Computed values

| Crystal | Space group | Method | Valence band complexity factor N_v*K* from HSE06 | Smallest principal hole effective mass (HSE06) [m₀] | HSE06 hole effective mass along the heaviest direction [m₀] | Minimum same-k energy spacing between the topmost valence band and the next near the valence band maximum in HSE06 [eV] | Assured hole complexity factor calculated with the HSE06 hybrid functional | Assured HSE06 hole DOS effective mass [m₀] |
|---|---|---|---|---|---|---|---|---|
| wurtz-stannite Cu2CdSiSe4 | - | DFT-HSE06 | 1.0 | 0.40 | 1.43 | 0.07 | 1.0 | 0.74 |
| Ag2HgSnTe2Se2 | C2 | DFT-HSE06 | 1.1 | 0.41 | 0.73 | 0.06 | 1.1 | 0.55 |
| Cu2ZnSnSeS3 | P1 | DFT-HSE06 | 1.5 | 0.50 | 0.98 | 0.02 | 1.5 | 0.95 |
| SrCd2P2 | P-3m1 | DFT-HSE06 | 1.1 | 0.41 | 0.69 | 0.04 | 1.1 | 0.52 |